{"formula": "GaSn2Ti6", "sg": "P-62m, No. 189", "xc": "PBEsol", "volume [Å³/atom]": 18}
{"formula": "AgHf2Pd", "sg": "P4/mmm, No. 123", "xc": "PBEsol", "density [g/cm³]": 12.91, "mean distance to the nearest neighbour [Å]": 2.857, "lattice constant a [Å]": 3.269, "lattice constant c [Å]": 6.879, "mean distance from the Hf site to its 14 nearest neighbours [Å]": 3.072}